DFT results

CHC(C)CH on the (111) surface of molybdenum was studied in rev-vdW-DF2, where its shortest C-Mo distance (adsorbate C, surface Mo) equals 2.05 angstrom, its maximum C-C bond length within the adsorbate equals 1.48 angstrom and its length of the C–H bond in the adsorbed state equals 1.10 angstrom.
Within rev-vdW-DF2, CH2CCH bound to the (001) face of β-Mo2N terminated by both molybdenum and nitrogen is found to have a shortest C-Mo distance (adsorbate C, surface Mo) of 2.10 angstrom, a longest carbon-hydrogen bond length in the adsorbate of 1.11 angstrom and a C–C bond distance in the adsorbate of 1.43 angstrom.